Compound  Space group  Case  Theory  Remark  Result
Ca/Hf co-substituted wurtzite GaN with cation-site fractions of 8.33% Ca and 8.33% Hf  -  fully relaxed, single Ga40Ca4Hf4N48 SQS  PBEsol  not checked against measurements  longitudinal sound velocity v_33^D 6.87 km s⁻¹
amorphous SiO2 with 4.1 OH per nm²  -  inhibitor layer of phenylphosphonic acid (bound by PhPO3H2 + OH* → PC6H6O3* + H2O), 1.45 nm² cell, 0.7 molecules per nm²  r²SCAN+rVV10  one patch of a glass that a learned potential made; the slab has a lower form  average length of the O–Si bonds anchoring the molecules to the surface 1.63 Å; average Bader charge on each molecule's largest adsorbed fragment -0.82 e; inhibitor-induced change in the dipole moment of the cell, relative to the uninhibited surface, positive if its positive end points away from the surface 0.17 e Å
interstitial Na in amorphous Al2O3  -  Fermi energy at midgap  r2SCAN  not checked against measurements; a learned potential made the glass  minimum-energy charge state q 1 e
clean m-ZrO2(-111)  -  C atom (bonded to 3 H and C; one of 2 alike) of intact adsorbed acetylacetone (enol), adsorption density 0.75 nm⁻²  r²SCAN ΔSCF on r²SCAN+rVV10 geometries  not checked against measurements; at best metastable, as a reacted form is lower  C 1s core-level shift (CLS) referenced to the C atom bonded to 3 H and one C, 1.50 Å from the adjacent heavy atom, in an isolated acetylacetone molecule -1.05 eV; initial-state part of the C 1s shift (relative to C bonded to 3 H and C in gaseous Hacac, 1.50 Å from its heavy neighbour) 0.06 eV; final-state (screening) part of the C 1s shift (relative to C bonded to 3 H and C in gaseous Hacac, 1.50 Å from its heavy neighbour) -1.11 eV
amorphous Si3N4 film surface with NH2 and NH site densities of 4.3 and 4.3 nm⁻², respectively  -  reaction N-H* + Ru(tmm)(CO)3 → N-Ru(CO)3(tmm·H)* (Ru(tmm)(CO)3 = tricarbonyl(trimethylenemethane)ruthenium) at a full inhibitor layer of benzenethiol (bound by PhSH + NH2* → C6H5S* + NH3; 3.4 per nm²), less one molecule per cell,, surface cell area 1.16 nm², p = 10 Pa  transition-state theory on rev-vdW-DF2//r²SCAN+rVV10  not checked against measurements; its edge-sharing tetrahedra may be unusually reactive; one patch of a glass that a learned potential made; the slab has a lower form; with estimated vibrations  Arrhenius activation energy of the reaction from the adsorbed state at 250 °C 1.45 eV; log10 of the forward rate constant from the adsorbed state (s⁻¹) at 250 °C -0.8; lg(k_rev/s⁻¹), T = 250 °C 5.9; log10 of the forward rate per site in s⁻¹ at 250 °C, ignoring the reverse reaction -10.8
gas-phase dissociative electron attachment e⁻ + SeMe(NHMe) → Se(NHMe) + CH3⁻  -  -  B2GP-PLYP-D3(BJ)//ωB97X-D3(BJ)  not checked against measurements  reaction threshold energy from thermochemistry at 0 K 2.23 eV
hydrogen-covered GaN(0001)  -  reaction GaCH3(g) → GaCH3* (adsorption of a growth species), H-covered to 0.75 monolayer, 1.05 nm² periodic surface cell  HSE06-D3(BJ)//r²SCAN+rVV10  not checked against measurements  energy of adsorption (negative when energetically favourable) -2.52 eV
adlayer of atomic Pt on Si-terminated PtSi(011) (axes b < a < c)  -  slab area 1.58 × 10⁻¹⁴ cm² per cell  RPBE//rev-vdW-DF2  not checked against measurements; the surface itself rearranges; at best metastable in rev-vdW-DF2; may be far too high, as forms that rebuild the surface were set aside  ΔE_f per adsorbate at 12.7 nm^-2 vs. Pt(s), mean -0.18 eV
am-In2O3  -  O atom (bonded to 4 In; 3.17 Å from the defect) at an O vacancy holding two H (charge +2; as one H on metal and a hydroxyl; the missing O was bonded to 4 In; nearest metals In at 2.0 Å, In at 2.3 Å, In at 2.4 Å, In at 3.0 Å and In at 3.7 Å)  r2SCAN  not checked against measurements; a learned potential made the glass; without the cell's charged background, about 0.2 eV higher per unit of positive charge; with the core hole its sign may differ  initial-state O 1s core-level shift (CLS) from the mean O binding energy in the defect-free film -0.11 eV; change in the atom's initial-state O 1s binding energy on introducing the defect -0.02 eV
unsupported 12-cation-layer (001) slab cleaved from ferroelectric o-HfO2 (Pca21)  -  polar direction c, 26 Å² surface cell with 1 H⁺ attached to the negative face and 1 OH⁻ to the positive face  LDA on r²SCAN+rVV10 geometries  not checked against measurements  surface energy γ (mean of both faces, relative to the crystal and free H2O at 0 K) 1.37 J/m^2; E_form from bulk monoclinic P21/c and free molecular H2O at 0 K 235.0 meV per cation; bulk energy difference ΔE, parent phase minus monoclinic (P21/c) phase 48.6 meV per cation
LaPd2In  P63/mmc, hexagonal  structure optimized with r2SCAN  LAK + Boltzmann transport with a constant mean free path  the same calculation in r2SCAN missed its lab check  Hall carrier density at 295 K from the absolute value of the average Hall coefficient 2.32 ×10²² cm⁻³; Hall mobility at 295 K divided by the mean free path in nm 1.95 cm2/V·s
c-CCCHCHCCCHCH on IrAl(110) with mixed Al/Ir termination  -  -  rev-vdW-DF2  -  shortest C-Ir distance (adsorbate C, surface Ir) 2.08 Å; shortest C-Al distance (adsorbate C, surface Al) 2.26 Å; max. C-C bond length (adsorbate) 1.50 Å